compound  system  theory  remark  result
clean Cu(111)  reaction C4H11O3Si* → C4H9* + H2O3Si* at a full inhibitor layer of butyltrihydroxysilane (bound by Si(nBu)(OH)3 → SiC4H11O3* + ½ H2; 5.4 per nm²), supercell area of 1.48 nm²  transition-state theory on optB88-vdW//r2SCAN+rVV10  r2SCAN+rVV10 missed its lab check on layers' densities and losses; the reference surface relaxed to a lower form; with estimated vibrations  Arrhenius activation energy of the forward reaction (250 °C) 2.89 eV; log10 of the rate constant of the forward reaction in s⁻¹ (250 °C) -14.2; log10 of the forward rate per site in s⁻¹, ignoring the reverse reaction (250 °C) -14.2
pristine TiN(100)  reaction C2H5S* → C2H5* + S* at a full inhibitor layer of diethyl sulfide (bound by Et2S → C2H5S* + C2H5*; 2.2 per nm²), supercell area of 1.78 nm²  transition-state theory on rev-vdW-DF2//r2SCAN+rVV10  r2SCAN+rVV10 missed its lab check on layers' densities and losses; the reference surface relaxed to a lower form; with estimated vibrations  Arrhenius activation energy of the forward reaction (250 °C) 1.66 eV; log10 of the rate constant of the forward reaction in s⁻¹ (250 °C) -2.5; log10 of the forward rate per site in s⁻¹, ignoring the reverse reaction (250 °C) -2.5
clean Pt(111)  reaction C4H10O3P* → C4H9O3P + H* at a full inhibitor layer of butylphosphonic acid (bound by BuPO3H2 → PC4H10O3* + ½ H2; 4.8 per nm²), supercell area of 1.67 nm²  transition-state theory on rev-vdW-DF2//r2SCAN+rVV10  r2SCAN+rVV10 missed its lab check on layers' densities and losses; the reference surface relaxed to a lower form  Arrhenius activation energy of the forward reaction (250 °C) 0.72 eV; log10 of the rate constant of the forward reaction in s⁻¹ (250 °C) 6.2; log10 of the reverse rate constant in s⁻¹ (250 °C) 10.9
clean W(110)  reaction C4H12NSi* → CH3* + C3H9NSi* at a full inhibitor layer of bis(dimethylamino)dimethylsilane (bound by SiMe2(NMe2)2 → SiC4H12N* + C2H6N*; 1.3 per nm²), supercell area of 1.48 nm²  transition-state theory on optB88-vdW//r2SCAN+rVV10  r2SCAN+rVV10 missed its lab check on layers' densities and losses; with estimated vibrations  Arrhenius activation energy of the forward reaction (250 °C) 0.75 eV; log10 of the rate constant of the forward reaction in s⁻¹ (250 °C) 5.7; log10 of the forward rate per site in s⁻¹, ignoring the reverse reaction (250 °C) 5.7
hydroxylated hexagonal La2O3(0001), with 10.0 OH per nm²  reaction C6H6N* + H* → aniline at a full inhibitor layer of aniline (bound by aniline + OH* → C6H6N* + H2O; 3.3 per nm²), 1.20 nm² cell  transition-state theory on rev-vdW-DF2//r2SCAN+rVV10  r2SCAN+rVV10 missed its lab check on layers' densities and losses; the slab has a lower form; the surface has many forms, and lower ones may exist  Arrhenius activation energy of the forward reaction (250 °C) 0.60 eV; log10 of the rate constant of the forward reaction in s⁻¹ (250 °C) 7.5; log10 of the reverse rate constant in s⁻¹ (250 °C) 11.3
OH-terminated wz-CoO(0001), 5.7 bridge-bonded OH per nm², a model for cobalt's native oxide  reaction C3H9OSi* + H* → C3H10OSi at a full inhibitor layer of (dimethylamino)trimethylsilane (bound by SiMe3(NMe2) + H* → SiC3H9* + C2H7N; 2.8 per nm²), supercell area of 1.40 nm²  transition-state theory on optB88-vdW//r2SCAN+rVV10  r2SCAN+rVV10 missed its lab check on layers' densities and losses; the saddle may be that of another motion; this method nearly closes the oxide's gap  Arrhenius activation energy of the forward reaction (250 °C) 0.98 eV; log10 of the rate constant of the forward reaction in s⁻¹ (250 °C) 4.2; log10 of the reverse rate constant in s⁻¹ (250 °C) 12.5
clean Ru(0001)  reaction C8H20NSi* → CH2* + C7H18NSi* at a full inhibitor layer of (tert-butyl)(dimethylamino)dimethylsilane (bound by SiMe2(tBu)(NMe2) → SiC8H20N* + ½ H2; 1.9 per nm²), supercell area of 1.57 nm²  transition-state theory on optB88-vdW//r2SCAN+rVV10  r2SCAN+rVV10 missed its lab check on layers' densities and losses; other bonds change too; with estimated vibrations  Arrhenius activation energy of the forward reaction (250 °C) 0.53 eV; log10 of the rate constant of the forward reaction in s⁻¹ (250 °C) 7.8; log10 of the forward rate per site in s⁻¹, ignoring the reverse reaction (250 °C) 7.8
clean Mo(110)  reaction C7H15F3NSi* → CH2* + C6H13F3NSi* at a full inhibitor layer of (dimethylamino)dimethyl(3,3,3-trifluoropropyl)silane (bound by SiMe2(C2H4CF3)(NMe2) → SiC7H15NF3* + ½ H2; 2.0 per nm²), supercell area of 1.54 nm²  transition-state theory on optB88-vdW//r2SCAN+rVV10  r2SCAN+rVV10 missed its lab check on layers' densities and losses; the reference surface relaxed to a lower form; with estimated vibrations  Arrhenius activation energy of the forward reaction (250 °C) 0.38 eV; log10 of the rate constant of the forward reaction in s⁻¹ (250 °C) 9.4; log10 of the forward rate per site in s⁻¹, ignoring the reverse reaction (250 °C) 9.4
amorphous HfO2 with 6.7 OH/nm²  reaction C7H18NO3Si* + H* → C7H19NO3Si at a full inhibitor layer of (3-aminopropyl)triethoxysilane (bound by APTES + H* → SiC7H18NO2* + C2H6O; 1.7 per nm²), supercell area of 1.19 nm²  transition-state theory on rev-vdW-DF2//r2SCAN+rVV10  r2SCAN+rVV10 missed its lab check on layers' densities and losses; one patch of a glass that a learned potential made; the reference surface relaxed to a lower form  Arrhenius activation energy of the forward reaction (250 °C) 1.08 eV; log10 of the rate constant of the forward reaction in s⁻¹ (250 °C) 2.8; log10 of the reverse rate constant in s⁻¹ (250 °C) 12.5; Arrhenius activation energy of desorption of the gaseous product (250 °C) 2.40 eV; log10 of the rate constant of desorption of the gaseous product in s⁻¹ (250 °C) -0.7